Calculated properties

formula  system  functional  remark  result
H_O in a-InZnO (In:Zn = 1:1)  site-averaged  r2SCAN + transition-state theory  a learned potential made the glass; not checked against measurements; in r2SCAN it would probably ionise first at some sites  log10 rate constant (s⁻¹) at 100 °C for transfer of H from metal to oxygen forming OH, lowest-barrier path, charge state +1 -1.9; log10 rate constant (s⁻¹) at 250 °C for transfer of H from metal to oxygen forming OH, lowest-barrier path, charge state +1 2.4; log10 rate constant (s⁻¹) at 400 °C for transfer of H from metal to oxygen forming OH, lowest-barrier path, charge state +1 4.8
H interstitial defect in a low-density amorphous InGaZnO4 network (5.24 g cm⁻³)  site-averaged  DD-PBE0 + transition-state theory with r2SCAN prefactors  a learned potential made the glass; not checked against measurements  log10 of the intersite proton jump rate in Hz at 100 °C, lowest-barrier hop between O sites, charge state +1 3.9; log10 of the intersite proton jump rate in Hz at 250 °C, lowest-barrier hop between O sites, charge state +1 6.5; log10 of the intersite proton jump rate in Hz at 400 °C, lowest-barrier hop between O sites, charge state +1 7.9
an O vacancy holding one H in amorphous In-Ga-Zn oxide (In:Ga:Zn = 3:1:1)  mean over sites  r2SCAN + transition-state theory  a learned potential made the glass; not checked against measurements; in r2SCAN it would probably ionise first at some sites  log10 rate constant (s⁻¹) at 100 °C for transfer of H from metal to oxygen forming OH, lowest-barrier path, charge state +1 0.1; log10 rate constant (s⁻¹) at 250 °C for transfer of H from metal to oxygen forming OH, lowest-barrier path, charge state +1 3.9; log10 rate constant (s⁻¹) at 400 °C for transfer of H from metal to oxygen forming OH, lowest-barrier path, charge state +1 6.0
doubly H-occupied O vacancy in amorphous indium zinc oxide (In/Zn = 1/3)  site-averaged  r2SCAN + transition-state theory  a learned potential made the glass; not checked against measurements  base-10 logarithm of the transition-state-theory rate (per second) of the lowest-barrier H hop between metal neighbors, q = 0, 100 °C 4.0; base-10 logarithm of the transition-state-theory rate (per second) of the lowest-barrier H hop between metal neighbors, q = 0, 250 °C 6.7; base-10 logarithm of the transition-state-theory rate (per second) of the lowest-barrier H hop between metal neighbors, q = 0, 400 °C 8.1
interstitial molecular H2 in amorphous indium gallium oxide (In:Ga = 1:1)  mean across sites adjacent to voids  HSE06 (relaxed in HSE06) + transition-state theory with r2SCAN prefactors  a learned potential made the glass; not checked against measurements  log10 k for the minimum-barrier hop of H2 to a new site (k in s⁻¹), q = 0, at 100 °C -0.6; log10 k for the minimum-barrier hop of H2 to a new site (k in s⁻¹), q = 0, at 250 °C 3.1; log10 k for the minimum-barrier hop of H2 to a new site (k in s⁻¹), q = 0, at 400 °C 5.1
V_O containing one H in amorphous In_4Ga_2Zn_3O_x  site-averaged  r2SCAN + transition-state theory  a learned potential made the glass; not checked against measurements; in r2SCAN it would probably ionise first at some sites  log10 rate constant (s⁻¹) at 100 °C for transfer of H from metal to oxygen forming OH, lowest-barrier path, charge state +1 -0.4; log10 rate constant (s⁻¹) at 250 °C for transfer of H from metal to oxygen forming OH, lowest-barrier path, charge state +1 3.5; log10 rate constant (s⁻¹) at 400 °C for transfer of H from metal to oxygen forming OH, lowest-barrier path, charge state +1 5.7
H_i in a-In-Ga-Zn-O (In:Ga:Zn = 10:1:1)  site-averaged  HISS + transition-state theory with r2SCAN prefactors  a learned potential made the glass; not checked against measurements; in r2SCAN it would probably ionise first at some sites  base-10 logarithm of the transition-state-theory rate (per second) of the lowest-barrier H hop between metal neighbors, q = -1, 100 °C 0.9; base-10 logarithm of the transition-state-theory rate (per second) of the lowest-barrier H hop between metal neighbors, q = -1, 250 °C 4.4; base-10 logarithm of the transition-state-theory rate (per second) of the lowest-barrier H hop between metal neighbors, q = -1, 400 °C 6.4
interstitial molecular H2 in amorphous indium gallium oxide (In:Ga = 1:5)  mean across sites adjacent to voids  HISS + transition-state theory with r2SCAN prefactors  a learned potential made the glass; not checked against measurements  common logarithm of the H2 → M–H + hydroxyl hop rate per second over the lowest barrier, q = 0, 100 °C -0.1; common logarithm of the H2 → M–H + hydroxyl hop rate per second over the lowest barrier, q = 0, 250 °C 3.4; common logarithm of the H2 → M–H + hydroxyl hop rate per second over the lowest barrier, q = 0, 400 °C 5.4